{"compound": "RbCoF6", "space_group": "R-3m", "method": "HSEsol", "calculated band-gap energy [eV]": 2.70}
{"compound": "ZrSnPtS6", "space_group": "P3m1", "system": "+2.25% shear strain between [11-20] and [1-100]", "method": "HSE06+D3(BJ)", "calculated band-gap energy [eV]": 1.00}
{"compound": "InAl4Sb4P", "space_group": "Cm", "method": "HSE06", "calculated band-gap energy [eV]": 1.27}
{"compound": "V5Ge", "space_group": "Cmmm", "system": "at 10 GPa", "method": "mBEEF", "calculated band-gap energy [eV]": 0.00}